First-principles data

crystal	symmetry	case	functional	result
AlGaS2Te	Cc	-	PET-MAD-S 1.6 (machine-learned potential)	total-energy difference E − E(ordered Pmm2) -0.988 meV per atom
NbVBr₆	P3̄1m	on the lattice of NbVI6	rev-vdW-DF2	maximum spin magnetic moment on a single atom 2.152 Bohr magnetons